gas-phase dissociation BMe3(thf)⁺ → BMe3⁺ + THF, thf: tetrahydrofuran / ωB97M-V//ωB97X-D3(BJ) (remark: not checked against measurements) / dissociation energy at 0 K 2.12 eV
hydroxylated (101) face of α-cristobalite SiO2 with 4.9 OH nm⁻² present as single silanols, band of the bend of OH bonded to Si (mixed with the Si-O stretch of OH bonded to Si; motion of the slab's own bonds; the higher in wavenumber of 2 such; 2 modes per cell) at the reacting site before the step O-SiMe3* + MoO2Cl2 → O-MoO2Cl* + SiMe3Cl (earlier: SiMe3(NMe2) binds at O-H and loses NMe2 as HNMe2), lateral cell size 1.6 nm² / r2SCAN+rVV10 (remark: such values missed their lab check in r2SCAN+rVV10) / harmonic wavenumber of the band's lowest mode 964 cm-1 / harmonic wavenumber of the band's highest mode 984 cm-1
amorphous indium-zinc oxide (2:1 In:Zn), O atom (bonded to 4 In; 2.77 Å from the defect) at an O vacancy holding one H (charge -1; as H on metal; the missing O was bonded to 3 In and 1 Zn; nearest metals In at 1.9 Å, In at 2.1 Å, In at 2.6 Å, Zn at 2.7 Å and In at 2.9 Å) / LAK on r2SCAN geometries (remark: such values missed their lab check; a learned potential made the glass; it may ionize in a larger cell; metals trap two of the electrons, and in HSE06 such forms are almost never as stable as charge +1) / quadrupole coupling C_Q of ¹⁷O -1.81 MHz
clean Ir(111) surface, band of the Ir-O stretch of O bonded to Ir and Mo (mixed with the Mo-Cl stretch of Cl bonded to Ir and Mo; one mode per cell) at the reacting site after the step MoO2Cl2 → MoOCl2* + O*, lateral cell size 1.0 nm² / rev-vdW-DF2 (remark: the product may have lower forms) / mean length of the stretching bonds 2.181 Å
trinickel silicide (Ni3Si) (space group Pm-3m), vacancy-mediated Ga diffusion, on the Ni sublattice, in a pair with one Ni vacancy / r²SCAN (remark: not checked against measurements) / solute-vacancy binding energy (positive if they attract) 0.22 eV
W(CO)6 adsorbed on bare Ti(0001), coverage 0.84 per nm², intact / r2SCAN+rVV10 (remark: this method missed its lab check; may include a change of the slab's magnetic state; the slab's magnetism is unchecked; the slab's magnetism is probably much exaggerated) / adsorption energy (negative if bound) -11.39 eV
single Co adatom on a coherently strained Ru bilayer on a substrate of Rh(111) / transition-state theory on r2SCAN+rVV10 with PBEsol's prefactor (remark: not checked against measurements; the slab's magnetism may be an artefact; the added element's arrangement is assumed) / rate per path of hopping in the easiest direction (25 °C) 1.3e+09 s⁻¹ / rate per path of hopping in the easiest direction (100 °C) 6.3e+09 s⁻¹ / rate per path of hopping in the easiest direction (250 °C) 3.8e+10 s⁻¹ / rate per path of hopping in the easiest direction (400 °C) 1e+11 s⁻¹
clean Ta(110) surface, band of the bend of CH bonded to two C and two Ta (mixed with the skeletal bend at CH bonded to two C and two Ta; the 8th highest in wavenumber of 9 such; one mode per cell) at the reacting site after the step RuCp2 → Ru(C5H5)* + C5H5*, lateral cell size 1.2 nm² / PBEsol (remark: not checked against measurements; the product may have lower forms) / infrared intensity (per cell, field normal to the surface) 1.6 km/mol
hafnium zirconate (HfZrO4) (space group Cmmm), interstitial Au atom, Δμi = 0 for all elements, relative to the elemental phases / r2SCAN with HSE06 band edges (remark: a lower state may be missing; not checked against measurements) / formation energy with Fermi level in mid gap 4.71 eV / most stable charge with Fermi level in mid gap 1 e
Co (space group Fm-3m), C-O pair (interstitial C and interstitial O), 108-site supercell / r²SCAN (remark: not checked against measurements; r2SCAN overstates cobalt's moment; only an order of magnitude, with no vibrational entropy) / log10 of the equilibrium pairing constant (the pairs' concentration over the product of the lone atoms', all per host atom, in dilute solution at 100 °C) 1.9 / log10 of the equilibrium pairing constant (the pairs' concentration over the product of the lone atoms', all per host atom, in dilute solution at 400 °C) 1.8
4H-carborundum, defect pair of an interstitial O atom and a Mg substitutional on Si, 4H polytype, 0 charge state, C site with 4 Si neighbors at 1.88–1.90 Å and Si site with 4 C neighbors at 1.88–1.89 Å / r²SCAN / Bader charge of C (one atom 1.7 Å from the defect's centre) -0.64 e / Bader charge of C (mean over 2 atoms 2.3 Å from the defect's centre) -2.73 e / Bader charge of Si (one atom 2.5 Å from the defect's centre) 2.83 e / Bader charge of C (one atom 2.7 Å from the defect's centre, the lower in value of 2 sorts there) -2.73 e / Bader charge of C (one atom 2.7 Å from the defect's centre, the higher in value of 2 sorts there) -2.59 e / Bader charge of Si (mean over 4 atoms 2.9 Å from the defect's centre) 2.75 e
homogeneous gas-phase protolytic reaction between WH3Br2 and H2 producing WH4Br and HBr / ωB97M-V//ωB97X-D3(BJ) (remark: this method missed its lab check on transition metals' reaction enthalpies; strong spin-orbit coupling is left out) / reaction enthalpy at 298 K 142.0 kJ/mol / Gibbs energy of reaction at 100 °C and 1 bar 130.6 kJ/mol / Gibbs energy of reaction at 200 °C and 1 bar 127.4 kJ/mol / Gibbs energy of reaction at 300 °C and 1 bar 124.4 kJ/mol / Gibbs energy of reaction at 400 °C and 1 bar 121.4 kJ/mol
bare C54-TiSi2(001), C atom (bonded to H and C, and to Si and Ti of the surface; one of 2 alike) of intact adsorbed C2H2, coverage 0.64 per nm² / PBEsol ΔSCF on r2SCAN+rVV10 geometries (remark: not checked against measurements; the thin slab distorts; the surface is metastable, as it has a lower form) / core-level C 1s binding-energy shift (relative to C bonded to H and C in gaseous C2H2, after adding the adsorbate-free surface's work function) -4.40 eV
freestanding AlN thin film with (0001) orientation and 7 cation layers derived from the wurtzite structure (P63mc), 2×2 supercell, 3 OH⁻ added on the face P points toward and 3 H⁺ on the opposite face, 1 substitutional Lu_Al per 33 Å² in the outermost cation layer of the face P points toward / r2SCAN+rVV10 (remark: not checked against measurements; includes a lasting rearrangement of the host) / mean change on doping in the bond vectors of cation layer 7 (counted from the polarization's positive face) 0.00 Å
indium mononitride (InN), Sr substitutional on In / r²SCAN / Bader charge of the Sr atom (defect charge 0) 1.47 e / Bader charge of the Sr atom (defect charge -1) 1.45 e
amorphous Ga2O3, O atom (bonded to 3 Ga; 2.61 Å from the defect) at an O vacancy (charge 0; the missing O was bonded to 3 Ga; nearest metals Ga at 1.6 Å, Ga at 1.6 Å, Ga at 2.7 Å, Ga at 3.1 Å and Ga at 3.6 Å) / r²SCAN (remark: such values missed their lab check; a learned potential made the glass) / quadrupole coupling C_Q of ¹⁷O 5.18 MHz / field-gradient asymmetry η 0.39